* In2AlSe2P2 (C2/m): HSE06 formation energy -0.23 eV/atom
* YCaS2 (P63/mmc): mBEEF formation energy -2.20 eV/atom
* ordered MgS0.4Se0.2Te0.4 (Cm): r2SCAN formation energy -1.35 eV/atom
* SnPdBa (P63/mmc): r2SCAN formation energy -0.71 eV/atom